Computed values

PET-OMat-S (machine-learned potential) gives V6AlGe (Amm2) a Voigt–Reuss–Hill shear modulus of 60.43 GPa, a Young's modulus (Voigt–Reuss–Hill average) of 161.4 GPa, a Voigt-Reuss-Hill Poisson ratio ν_VRH of 0.335, a longitudinal wave velocity of the polycrystalline aggregate of 6.311 km/s, a transverse elastic wave velocity in the polycrystal of 3.143 km/s and an elastic-constant Debye temperature T_D of 438.2 K. PET-OMAD-S (machine-learned potential) predicts that YAgSi (P63mc) has a Voigt–Reuss–Hill shear modulus of 52.43 GPa, a Young's modulus (Voigt–Reuss–Hill average) of 131.9 GPa, a second-order elastic constant C11 of 175.4 GPa, a second-order elastic constant C12 of 72.94 GPa, a second-order elastic constant C13 of 59.07 GPa and a second-order elastic constant C33 of 110.5 GPa. MACE-MPA-0 (machine-learned potential) predicts that NbB3 (R-3m) has a Voigt–Reuss–Hill shear modulus of 162.2 GPa, a Young's modulus (Voigt–Reuss–Hill average) of 387.1 GPa, a second-order elastic constant C11 of 467.9 GPa, a second-order elastic constant C12 of 109.4 GPa, a second-order elastic constant C13 of 124.6 GPa and a second-order elastic constant C33 of 282.6 GPa. SevenNet-0 (machine-learned potential) gives NaKTe (F-43m) a Voigt–Reuss–Hill shear modulus of 3.72 GPa, a Young's modulus (Voigt–Reuss–Hill average) of 10.28 GPa, a second-order elastic constant C11 of 23.69 GPa, a second-order elastic constant C12 of 10.33 GPa, a second-order elastic constant C44 of 2.45 GPa and a Voigt-Reuss-Hill Poisson ratio ν_VRH of 0.384. MACE-MPA-0 (machine-learned potential) gives TaVC2 (Pmmn) a Voigt–Reuss–Hill shear modulus of 185.0 GPa, a Young's modulus (Voigt–Reuss–Hill average) of 464.4 GPa, a Voigt-Reuss-Hill Poisson ratio ν_VRH of 0.255, a longitudinal wave velocity of the polycrystalline aggregate of 7.345 km/s, a transverse elastic wave velocity in the polycrystal of 4.210 km/s and an elastic-constant Debye temperature T_D of 642.5 K. N12 predicts that Li2AlIrO4 (P2/m) has a Voigt–Reuss–Hill shear modulus of 74.90 GPa, a Young's modulus (Voigt–Reuss–Hill average) of 192.2 GPa, a Voigt-Reuss-Hill Poisson ratio ν_VRH of 0.283, a longitudinal wave velocity of the polycrystalline aggregate of 5.934 km/s and a transverse elastic wave velocity in the polycrystal of 3.266 km/s. PBEsol gives Rb4Pd2Se3S (Cm) a Voigt–Reuss–Hill shear modulus of 14.75 GPa, a Young's modulus (Voigt–Reuss–Hill average) of 38.18 GPa, a frequency of the highest optical mode at Γ in the computed cell of 295.4 cm^-1, a ΔH_mix relative to Rb2PdS2 (Immm) and Rb2PdSe2 (Immm) of 3.674 meV atom⁻¹, a Voigt-Reuss-Hill Poisson ratio ν_VRH of 0.294 and a longitudinal wave velocity of the polycrystalline aggregate of 3.209 km/s. PET-OMAD-S (machine-learned potential) gives Nb3MoSi2Ge2 (Pmm2) (remark: doubtful: it relaxed to a cell whose proportions differ from the given one's by over 8%) a Voigt–Reuss–Hill shear modulus of 46.19 GPa, a Young's modulus (Voigt–Reuss–Hill average) of 125.7 GPa, a Voigt-Reuss-Hill Poisson ratio ν_VRH of 0.361, a longitudinal wave velocity of the polycrystalline aggregate of 5.327 km/s, a transverse elastic wave velocity in the polycrystal of 2.485 km/s and an elastic-constant Debye temperature T_D of 330.7 K. SevenNet-0 (machine-learned potential) gives Mo3Rh (Pm-3n) a Voigt–Reuss–Hill shear modulus of 71.50 GPa, a Young's modulus (Voigt–Reuss–Hill average) of 197.7 GPa, a second-order elastic constant C11 of 453.3 GPa, a second-order elastic constant C12 of 193.7 GPa, a second-order elastic constant C44 of 46.87 GPa and a Voigt-Reuss-Hill Poisson ratio ν_VRH of 0.382. PBEsol predicts that Rb2PdF3Cl (Amm2) has a Voigt–Reuss–Hill shear modulus of 10.19 GPa, a Young's modulus (Voigt–Reuss–Hill average) of 25.82 GPa, a Voigt-Reuss-Hill Poisson ratio ν_VRH of 0.267, a longitudinal wave velocity of the polycrystalline aggregate of 2.852 km/s and a transverse elastic wave velocity in the polycrystal of 1.607 km/s. PET-OMAD-S (machine-learned potential) predicts that InAlBAs3 (Pmn21) has a Voigt–Reuss–Hill shear modulus of 39.66 GPa, a Young's modulus (Voigt–Reuss–Hill average) of 100.9 GPa, a Voigt-Reuss-Hill Poisson ratio ν_VRH of 0.272, a calculated Vickers hardness (empirical relation) of 5.988 GPa, a longitudinal wave velocity of the polycrystalline aggregate of 5.027 km/s and a transverse elastic wave velocity in the polycrystal of 2.814 km/s. SevenNet-l3i5 (machine-learned potential) predicts that Ga4NP2Sb (P-4m2) has a Voigt–Reuss–Hill shear modulus of 27.35 GPa, a Young's modulus (Voigt–Reuss–Hill average) of 73.08 GPa, a second-order elastic constant C11 of 115.1 GPa, a second-order elastic constant C12 of 52.51 GPa, a second-order elastic constant C13 of 60.04 GPa and a second-order elastic constant C33 of 95.12 GPa. MACE-MPA-0 (machine-learned potential) predicts that Li2LaInO4 (I-42m) has a Voigt–Reuss–Hill shear modulus of 28.53 GPa, a Young's modulus (Voigt–Reuss–Hill average) of 76.90 GPa, a second-order elastic constant C11 of 214.0 GPa, a second-order elastic constant C12 of 59.56 GPa, a second-order elastic constant C13 of 50.35 GPa and a second-order elastic constant C33 of 86.00 GPa. PET-OMat-S (machine-learned potential) predicts that Mg2Cu3Ge (R-3m) has a Voigt–Reuss–Hill shear modulus of 47.17 GPa, a Young's modulus (Voigt–Reuss–Hill average) of 119.9 GPa, a second-order elastic constant C11 of 148.1 GPa, a second-order elastic constant C12 of 51.22 GPa, a second-order elastic constant C13 of 53.78 GPa and a second-order elastic constant C33 of 172.4 GPa. PET-OMAD-S (machine-learned potential) gives RhRuAl2 (Fm-3m) a Voigt–Reuss–Hill shear modulus of 114.4 GPa, a Young's modulus (Voigt–Reuss–Hill average) of 287.7 GPa, a second-order elastic constant C11 of 343.2 GPa, a second-order elastic constant C12 of 124.6 GPa, a second-order elastic constant C44 of 118.0 GPa and a Voigt-Reuss-Hill Poisson ratio ν_VRH of 0.257. SevenNet-0 (machine-learned potential) predicts that NbMo2 (Fd-3m) has a Voigt–Reuss–Hill shear modulus of 25.35 GPa, a Young's modulus (Voigt–Reuss–Hill average) of 72.83 GPa, a second-order elastic constant C11 of 212.4 GPa, a second-order elastic constant C12 of 181.7 GPa, a second-order elastic constant C44 of 35.48 GPa and a frequency of the highest optical mode at Γ in the computed cell of 272.6 cm^-1.